Simulation summary

P replacing S (P$_{S}$) (next to 3 Hf) in HfZrS$_4$ (hafnium zirconium sulfide) (P-3m1) ((0001)-oriented, in-plane biaxial strain of +1.5%, 1 of 16 sites doped) was studied in PBE+D3(BJ), where its energy of substitution equals 2.77 eV. A neutral Zr vacancy defect (Vac$_{Zr}$) in Zr$_2$AlC MAX phase (32-atom supercell, elemental reference states) was studied in DFT (PBEsol), where its E$_{form}$ equals 5.94 eV. F replacing O (F$_{O}$) (site 4 of 5) in AlPb$_2$TaO$_6$ (aluminum lead tantalum oxide) (Pmm2) (8.33% F doping) was studied in hybrid DFT (HSE06) (remark: doubtful), where its M$_{tot}$ per cell equals 0.000 μ_B and its max. atomic spin moment m$_s$ equals 0.000 μ_B. Within SevenNet-l3i5 (machine-learned potential), Mg4ZnO5 (I4/m) is found to have a compression modulus of 150 GPa. The (111) surface of body-centered cubic K (thickness t = 10.5 Å) was studied in DFT (PBEsol), where its surface energy equals 0.15 J m-2. In the lab, K (Im-3m) shows a mean surface energy of 0.12 J/m². Ba replacing Rb (Ba$_{Rb}$) in RbLuF$_4$ (rubidium lutetium fluoride) (R-3m) (1 of 4 replaced) was studied in DFT (PBEsol) (remark: doubtful), where its M$_{tot}$ per cell equals 0.110 μ_B and its max. atomic spin moment m$_s$ equals 0.007 μ_B. Sc2AlN3 (Immm) was studied in DFT-LDA (remark: doubtful), where its electron band mass equals 0.30 m0. P substituting for Te in PtTe (R-3m) (under +1% of biaxial strain in the (0001) plane, 25% P) was studied in rev-vdW-DF2, where its DOS within ~0.4 eV of E$_F$ equals 0.427 states/eV per atom. Within SevenNet-l3i5 (machine-learned potential), intermetallic PdNi$_2$ (P-3m1) is found to have a lowest optical phonon frequency at Γ (imaginary shown as negative) of 83.70 1/cm. Within DFT (r2SCAN), HfZrN$_2$ (hafnium zirconium nitride) (P-6m2) is found to have a DOS within ~0.2 eV of E$_F$ of 0.256 states/eV per atom. ZrV$_2$O$_6$H$_2$ (P-3m1) was studied in PBE+D3(BJ) (remark: doubtful), where its directionally averaged hole effective mass (harmonic mean) equals 2.358 m0. The (100) surface of Ga$_2$AlP$_2$As (I-4m2) (thickness t = 7.8 Å) was studied in DFT (r2SCAN), where its electron affinity χ equals 4.16 eV. Within PET-MAD-S 1.6+D3(BJ) (machine-learned potential), GaAl$_4$P$_4$As (R3m) is found to have an elastic constant C$_{44}$ of 41.30 GPa, a ν (Hill average) of 0.254, an empirical Vickers hardness estimate of 7.061 GPa, a polycrystalline longitudinal sound velocity of 6.840 km s⁻¹, a v$_t$ (polycrystal) of 3.928 km s⁻¹ and a θ$_D$^el of 473.6 K. Within DFT (r2SCAN), the (110) surface of ZrTi2N2O (I4mm) (10.9 Å film) is found to have a work function Φ of 2.22 eV. Within DFT (PBEsol), KNa3Ta2Nb2O12 (P-4m2) (remark: doubtful: it includes the strain energy of another functional's geometry) is found to have an energy of mixing ΔE$_{mix}$ (reference states: K$_2$TaNbO$_6$ and Na$_2$TaNbO$_6$, both in space group Fm-3m) of 0.748 meV per atom. Within DFT (PBEsol), the (10-10) surface of wurtzite CdS (P6$_3$mc) (thickness t = 10.7 Å) is found to have a mean NN distance of 2.471 angstrom, a slab thickness between the outermost nuclei of 8.782 angstrom and a minimum atomic pair distance r$_{min}$ of 2.406 angstrom.